Fe<sub>2</sub>S<sub>2</sub>SeTe (Pm) by PBEsol -> density of states N(E) averaged over approximately E<sub>F</sub> ± 0.2 eV 0.227 states/eV per atom
CoNbSe<sub>2</sub> (P-4m2), (001)-plane biaxial strain: +2.4% by rVV10 -> density of states N(E) averaged over approximately E<sub>F</sub> ± 0.2 eV 0.798 states/eV per atom, mean Fermi velocity ⟨v<sub>F</sub>⟩ 1.602 10⁵ m/s, spin polarisation in the vicinity of the Fermi level -0.55 %, largest on-site spin moment 0.808 Bohr magnetons, magnetocrystalline anisotropy constant K (K > 0 for an easy axis) -0.293 MJ/m³, orbital magnetic moment of the most magnetic element 0.033 Bohr magnetons
VCoGe (P4/nmm) by AM05 -> density of states N(E) averaged over approximately E<sub>F</sub> ± 0.2 eV 0.424 states/eV per atom
CoCu<sub>3</sub>Ti<sub>4</sub> (I4mm), (001)-plane biaxial strain: -1.6% by HSE06 -> density of states N(E) averaged over approximately E<sub>F</sub> ± 0.2 eV 0.493 states/eV per atom, strain energy E<sub>s</sub> 2.807 meV/atom, direction-averaged in-plane stress σ<sub>ip</sub> (positive for tension) -2.099 GPa
InMo (P4/nmm) by r2SCAN -> density of states N(E) averaged over approximately E<sub>F</sub> ± 0.2 eV 0.451 states/eV per atom
Rh8Cu (I4/mmm) by PBEsol -> density of states N(E) averaged over approximately E<sub>F</sub> ± 0.2 eV 1.652 states/eV per atom
AlIr<sub>5</sub> (P4/mmm), lattice parameters set to Au<sub>5</sub>Al values by PBEsol -> density of states N(E) averaged over approximately E<sub>F</sub> ± 0.2 eV 1.385 states/eV per atom
Ge<sub>3</sub>Pd<sub>2</sub>Pt<sub>4</sub> (Amm2), uniaxial strain ∥ [010]: +2%, transverse dimensions constant by LDA -> density of states N(E) averaged over approximately E<sub>F</sub> ± 0.2 eV 0.243 states/eV per atom
Co<sub>3</sub>Cu<sub>5</sub> (P4/mmm) by HSE06 -> density of states N(E) averaged over approximately E<sub>F</sub> ± 0.2 eV 0.341 states/eV per atom, spin polarisation in the vicinity of the Fermi level -33.24 %, largest on-site spin moment 2.161 Bohr magnetons
Co<sub>2</sub>IrSc (P4/mmm) by HSEsol (remark: doubtful: a missing or small moment may come from starting with too little spin, or none) -> density of states N(E) averaged over approximately E<sub>F</sub> ± 0.2 eV 0.731 states/eV per atom, mean Fermi velocity ⟨v<sub>F</sub>⟩ 4.595 10⁵ m/s
BiKN<sub>2</sub> (Fd-3m) by r²SCAN+rVV10 -> density of states N(E) averaged over approximately E<sub>F</sub> ± 0.2 eV 0.724 states/eV per atom
Ge<sub>4</sub>NiPd<sub>5</sub> (Pm), uniaxial [100] strain of +1.5% by HSE06 -> density of states N(E) averaged over approximately E<sub>F</sub> ± 0.2 eV 0.154 states/eV per atom, strain energy E<sub>s</sub> 1.182 meV/atom, uniaxial tensile stress (negative in compression) 1.599 GPa
InPd<sub>6</sub>Te (P4/mmm), uniaxial [110] strain of -1% by r²SCAN+SOC -> density of states N(E) averaged over approximately E<sub>F</sub> ± 0.2 eV 0.467 states/eV per atom, strain energy E<sub>s</sub> 0.698 meV/atom, uniaxial tensile stress (negative in compression) -1.417 GPa
Ag<sub>2</sub>Co<sub>2</sub>Ir<sub>3</sub> (Cm), (001)-plane biaxial strain: -1.6% by HSE06 (remark: doubtful: the cell isn't fully relaxed) -> density of states N(E) averaged over approximately E<sub>F</sub> ± 0.2 eV 0.312 states/eV per atom, spin polarisation in the vicinity of the Fermi level 8.92 %, largest on-site spin moment 2.368 Bohr magnetons, strain energy E<sub>s</sub> -1.019 meV/atom, direction-averaged in-plane stress σ<sub>ip</sub> (positive for tension) -3.999 GPa
AlCFe<sub>2</sub>Pd (P4/mmm) by r2SCAN -> density of states N(E) averaged over approximately E<sub>F</sub> ± 0.2 eV 0.494 states/eV per atom, spin polarisation in the vicinity of the Fermi level -35.65 %, largest on-site spin moment 2.243 Bohr magnetons
AlFe<sub>2</sub>Si (Fm-3m) by OFR2 -> density of states N(E) averaged over approximately E<sub>F</sub> ± 0.2 eV 0.821 states/eV per atom, mean Fermi velocity ⟨v<sub>F</sub>⟩ 3.252 10⁵ m/s
Co<sub>3</sub>Mo<sub>3</sub>Ni<sub>2</sub> (Pmm2), lattice parameters set to Mo<sub>3</sub>Co<sub>3</sub>Pt<sub>2</sub> values by PBEsol -> density of states N(E) averaged over approximately E<sub>F</sub> ± 0.2 eV 1.104 states/eV per atom, spin polarisation in the vicinity of the Fermi level -29.46 %, Hill-averaged shear modulus G<sub>H</sub> 56.86 GPa, aggregate Young's modulus Y (VRH) 151.4 GPa, largest on-site spin moment 1.709 Bohr magnetons, Poisson's ratio ν<sub>H</sub> in the Hill approximation 0.332
AuPd<sub>2</sub>V (R-3m) by LDA -> density of states N(E) averaged over approximately E<sub>F</sub> ± 0.2 eV 0.919 states/eV per atom, mean Fermi velocity ⟨v<sub>F</sub>⟩ 4.015 10⁵ m/s
VPSe (Immm), +2.25% biaxial strain in the (001) plane, other dimensions held by PBEsol -> density of states N(E) averaged over approximately E<sub>F</sub> ± 0.2 eV 0.836 states/eV per atom, spin polarisation in the vicinity of the Fermi level 19.98 %, largest on-site spin moment 0.330 Bohr magnetons, strain energy E<sub>s</sub> 14.34 meV/atom, direction-averaged in-plane stress σ<sub>ip</sub> (positive for tension) 6.507 GPa
Fe<sub>2</sub>In<sub>3</sub> (P-3m1), (0001)-plane biaxial strain: +1% by PBEsol+SOC -> density of states N(E) averaged over approximately E<sub>F</sub> ± 0.2 eV 0.568 states/eV per atom, largest on-site spin moment 2.253 Bohr magnetons, largest magnitude of the atomic orbital moment μ<sub>L</sub> 0.101 Bohr magnetons
Ta3Ru4Zn (R-3m) by HISS -> density of states N(E) averaged over approximately E<sub>F</sub> ± 0.2 eV 0.209 states/eV per atom
indium sesquitelluride (In<sub>2</sub>Te<sub>3</sub>) (Fdd2), lattice parameters set to Sb<sub>2</sub>Te<sub>3</sub> values by r2SCAN -> density of states N(E) averaged over approximately E<sub>F</sub> ± 0.2 eV 0.188 states/eV per atom
AlCuMoNi (P4mm), (100)-plane biaxial strain: -1% by r2SCAN -> density of states N(E) averaged over approximately E<sub>F</sub> ± 0.2 eV 0.479 states/eV per atom, mean Fermi velocity ⟨v<sub>F</sub>⟩ 4.884 10⁵ m/s
Hg<sub>2</sub>Mg<sub>2</sub>Sr (I4/mmm), +2.4% equibiaxial strain in (100), other strain components zero by r2SCAN -> density of states N(E) averaged over approximately E<sub>F</sub> ± 0.2 eV 0.540 states/eV per atom, strain energy E<sub>s</sub> 8.388 meV/atom, direction-averaged in-plane stress σ<sub>ip</sub> (positive for tension) 1.996 GPa
S<sub>2</sub>Sn<sub>3</sub>Te<sub>4</sub> (P3m1) by LDA -> density of states N(E) averaged over approximately E<sub>F</sub> ± 0.2 eV 0.358 states/eV per atom
Ag<sub>3</sub>Co<sub>3</sub>CuIr (P-4m2) by LAK -> density of states N(E) averaged over approximately E<sub>F</sub> ± 0.2 eV 0.622 states/eV per atom, spin polarisation in the vicinity of the Fermi level -65.49 %, largest on-site spin moment 2.132 Bohr magnetons
Mn2Li3Au3 (Pmmm) by HSE06 (remark: not the ground state) -> density of states N(E) averaged over approximately E<sub>F</sub> ± 0.2 eV 0.300 states/eV per atom, spin polarisation in the vicinity of the Fermi level -14.85 %, largest on-site spin moment 4.579 Bohr magnetons
Pt<sub>2</sub>S<sub>2</sub>Se<sub>4</sub>Ti (P3m1), under 0.5 GPa by SCAN -> density of states N(E) averaged over approximately E<sub>F</sub> ± 0.2 eV 0.218 states/eV per atom
LaAgIn5 (P4/mmm) by WC -> density of states N(E) averaged over approximately E<sub>F</sub> ± 0.2 eV 0.463 states/eV per atom
Ca<sub>2</sub>O<sub>3</sub>Y (P-3m1) by r²SCAN+D3(BJ)-ATM -> density of states N(E) averaged over approximately E<sub>F</sub> ± 0.2 eV 0.171 states/eV per atom
1T-titanium(IV) selenide, uniaxial [1-100] strain of -1.5% by r²SCAN+D3(BJ) -> density of states N(E) averaged over approximately E<sub>F</sub> ± 0.2 eV 0.228 states/eV per atom, mean Fermi velocity ⟨v<sub>F</sub>⟩ 3.488 10⁵ m/s, strain energy E<sub>s</sub> 1.981 meV/atom, uniaxial tensile stress (negative in compression) -1.748 GPa
LiNbRu<sub>2</sub> (Fm-3m), lattice parameters set to NbRu<sub>2</sub>Zn values by HSE06 -> density of states N(E) averaged over approximately E<sub>F</sub> ± 0.2 eV 0.551 states/eV per atom, mean Fermi velocity ⟨v<sub>F</sub>⟩ 5.498 10⁵ m/s